First-principles data

Ir(hfac)(CO)₂* → Ir(CF₃C(O)CC(CF₃)O)(CO)₂* + H* on Ir(211) at 2.2 Si per nm² precoverage, 1.82 nm² cell, hfac: hexafluoroacetylacetonate by rev-vdW-DF2 -> length of the breaking C-H bond in the transition state 1.50 Å, ν_imag of the transition state (magnitude, slab frozen) 875 cm^-1, net QTAIM charge on the adsorbate in the transition state -1.24 e, ΔE_ZPE‡ for the forward reaction -0.18 eV